Formula & Space group & Method & Result \\
\hline
Rh5AuC4 & C2/m & DFT-r2SCAN & crystallographic density D_x 10.25 g/cm³; energy relative to competing phases 109 meV per atom; cohesion energy 6.00 eV/atom; N(E_F) 0.67 per eV per atom \\
triclinic (AsF3)(BF3) & P-1 & r2SCAN+rVV10 & crystallographic density D_x 2.88 g/cm³; energy relative to competing phases 16 meV per atom; cohesion energy 4.47 eV/atom \\
monoclinic BaCoInO4 & P21 & r2SCAN+U & crystallographic density D_x 6.74 g/cm³; energy relative to competing phases 85 meV per atom \\
monoclinic Ba4GeC3 & C2/m & DFT-r2SCAN & crystallographic density D_x 4.47 g/cm³; cohesion energy 4.68 eV/atom \\